Simulation summary

| compound | system | theory | remark | result |
|---|---|---|---|---|
| HfO2:Be (Pca2₁, 6.25% cation-site substitution, 3.12% of O sites vacant for charge balance) | zero pressure, one Hf30Be2O62 SQS | r²SCAN+rVV10 | - | mean Bader charge of Be 1.76 e; mean Bader charge of Hf 2.73 e; mean Bader charge of O -1.38 e |
| t-phase ZrO2 (P42/nmc) with 3.12% Be (cation-site basis) and 1.56% compensating O vacancies (O-site basis) | zero pressure, one Zr31BeO63 SQS | r²SCAN+rVV10 | - | mean Bader charge of Be 1.76 e; mean Bader charge of Zr 2.69 e; mean Bader charge of O -1.35 e |
| Be-doped m-HfO2 (P21/c), 3.12 cat% Be, with 1.56% compensating O vacancies | Hf31BeO63 SQS supercell, one configuration, matched to the polar phase's (001) plane at -2% biaxial strain, own lowest-energy orientation | r²SCAN+rVV10 | - | mean Bader charge of Be 1.76 e; mean Bader charge of Hf 2.71 e; mean Bader charge of O -1.36 e |
| t-phase Hf0.5Zr0.5O2 (P42/nmc) with 3.12% Be (cation-site basis) and 1.56% compensating O vacancies (O-site basis) | Zr16Hf15BeO63 SQS supercell, one configuration, matched to the polar phase's (111) plane at 0% biaxial strain, own lowest-energy orientation | r²SCAN+rVV10 | the tetragonal cell is distorted, and is tetragonal only on average | mean Bader charge of Be 1.76 e; mean Bader charge of Hf 2.73 e; mean Bader charge of Zr 2.69 e; mean Bader charge of O -1.36 e |
| polar orthorhombic (Pca21) Hf0.5Zr0.5O2 with Be on 9.38% of the cation sites and compensating vacancies on 4.69% of the O sites | stress-free, one quasi-random Zr15Hf14Be3O61 cell | r²SCAN+rVV10 | - | mean Bader charge of Be 1.77 e; mean Bader charge of Hf 2.72 e; mean Bader charge of Zr 2.68 e; mean Bader charge of O -1.37 e |
| wurtzite-type BeO with magnesium substituted on 41.7% of the cation sites | zero pressure, one Be28Mg20O48 SQS | r²SCAN+rVV10 | - | mean Bader charge of Be 1.76 e; mean Bader charge of Mg 1.73 e; mean Bader charge of O -1.75 e |
| wurtzite BeO with Mg on 25% of the cation sites | stress-free, one quasi-random Be36Mg12O48 cell | r²SCAN+rVV10 | - | mean Bader charge of Be 1.76 e; mean Bader charge of Mg 1.73 e; mean Bader charge of O -1.75 e |
| HfO2:Be (Pca2₁, 9.38% cation-site substitution, 4.69% of O sites vacant for charge balance) | zero pressure, one Hf29Be3O61 SQS | r²SCAN+rVV10 | the polar phase is strongly distorted; a more distorted form of the stress-free polar phase is lower | mean Bader charge of Be 1.77 e; mean Bader charge of Hf 2.72 e; mean Bader charge of O -1.38 e |